Calculated properties

## vacancy-compensated Mn-doped Hf₀.₅Zr₀.₅O₂ in the antipolar Pbca structure, 9.38% Mn on cation sites, 4.69% V_O on O sites, zero pressure, one Zr₁₅Hf₁₄Mn₃O₆₁ SQS
PBEsol results
remark: not checked against measurements
shortest edge of the pseudocubic cell: 5.026 Å
middle edge of the pseudocubic cell: 5.083 Å
longest edge of the pseudocubic cell: 5.180 Å